Q: What does r2SCAN give for a V_Mg⁰ center (next to 7 Mg and 3 Pd) in Pd3Mg9Sr (P-1) (26-atom cell, from the pure elements) (remark: doubtful: it includes the strain energy of another functional's geometry)?
A: The E_f is 1.14 eV.

Q: What does AM05 give for a neutral Sc vacancy in ScAgZrSe4 (Imma) (28-atom cell, from the pure elements) (remark: doubtful: it includes the strain energy of another functional's geometry)?
A: The E_f is 6.37 eV.

Task: estimate the WC result for a neutral Ge-on-Sn antisite (next to 1 Ge, 2 Si and 1 Sn) in Sn5SiGe6 (P1) (24-atom cell, from the pure elements) (remark: doubtful: it includes the strain energy of another functional's geometry).
Answer: E_f -0.08 eV

Task: estimate the optB88-vdW result for a V_Pd⁰ center (next to 7 Ga, 1 Hf and 6 Pd) in Ga2Pd3Hf (P-3m1) (36-atom cell, from the pure elements) (remark: doubtful: it includes the strain energy of another functional's geometry).
Answer: E_f 1.12 eV

Task: estimate the HSE06 result for a V_Nb⁰ center (next to 4 Ir and 8 Ru) in Ir2Ru7Nb3 (P-4m2) (48-atom cell, from the pure elements) (remark: doubtful: it includes the strain energy of another functional's geometry).
Answer: E_f 5.67 eV

Q: What does LDA give for a V_Pd⁰ center in PdRu3Sc4 (P4/mmm) (32-atom cell, from the pure elements) (remark: doubtful: it includes the strain energy of another functional's geometry)?
A: The E_f is 2.54 eV.

Task: estimate the HSE06 result for a V_In⁰ center (site 4 of 6) in AlGaIn6N8 (Cm) (32-atom cell, from the pure elements) (remark: doubtful: it includes the strain energy of another functional's geometry).
Answer: E_f 6.28 eV

Task: estimate the r2SCAN result for a neutral Ti interstitial in KTi2F7 (Cmmm) (30-atom cell, from the pure elements) (remark: doubtful: the cell may not be fully relaxed).
Answer: E_f 1.74 eV

Task: estimate the MACE-MPA-0 (machine-learned potential) result for a v_N⁰ center (next to 2 Ti and 4 Zr) in VTi2Zr2N5 (I4mm) (50-atom cell, from the pure elements).
Answer: E_f 2.65 eV

Q: What does PBEsol+D3(BJ) give for a P_In⁰ center (site 6 of 7) in In7P3AsSb3 (Cm) (42-atom cell, from the pure elements) (remark: doubtful: it includes the strain energy of another functional's geometry)?
A: The E_f is 2.20 eV.

Q: What does HSE06 give for a neutral La interstitial in La3Pt4Zn4 (C2/m) (33-atom cell, from the pure elements) (remark: doubtful: it includes the strain energy of another functional's geometry)?
A: The E_f is 1.87 eV.

Q: What does HSE06 give for a V_Ni⁰ center in Ni4ZrHf (F-43m) (24-atom cell, from the pure elements) (remark: doubtful: it includes the strain energy of another functional's geometry)?
A: The E_f is 2.34 eV.